[r2SCAN+U] vanadium oxide VO (Pmmn, No. 59): magnetisation = 0.00 T, lead of parallel spins over the best other order = -329.3 meV per magnetic atom